Computed values

HSE06@PBE predicts that the (11-20) wurtzite cadmium sulphide surface (No. 186) (t_film = 6.2 Å) has an ionization potential of 6.73 eV. Experimentally, CdS (P63mc) has an ionisation energy of 7.21 eV. PBEsol predicts that the (100) Al3As2Bi surface (No. 119) (t_film = 10.4 Å) has an ionization potential of 4.57 eV. PBEsol predicts that the (110) thortveitite-type magnesium pyroarsenate surface (No. 12) (t_film = 15.3 Å) has an ionization potential of 7.61 eV. PBEsol+D3(BJ) gives the (110) chalcopyrite copper gallium telluride surface (No. 122) (t_film = 8.5 Å) an ionization potential of 4.79 eV.